In2Ga4Te3SSe2 (Cm) was studied in r2SCAN-L (remark: doubtful: it includes the strain energy of another functional's geometry), where its energy of mixing from InGa2Te2Se and InGa2S2Se in the Cm structure equals 16.97 meV/atom.